We ran r²SCAN on Ga3InN3Sb in Pm and found that its formation energy per atom is -0.05 eV atom⁻¹.